{"formula": "tetragonal La3BiO4", "sg": "P4/mmm, tetragonal", "xc": "DFT (r2SCAN)", "width of the transparency window above the lowest plasmon [eV]": 1.89, "C*": 35, "lightness in CIE L*a*b* colour space": 47, "CIE a*": 26, "b*": 24, "smallest principal plasma frequency ħω_p [eV]": 0.18}
{"formula": "tetragonal CaYCu2O4", "sg": "I4/mmm, tetragonal", "xc": "DFT (r2SCAN)", "width of the transparency window above the lowest plasmon [eV]": 0.24, "photon-energy span of the hyperbolic band [eV]": 1.12, "C*": 9, "lightness in CIE L*a*b* colour space": 42, "CIE a*": -8, "b*": -2}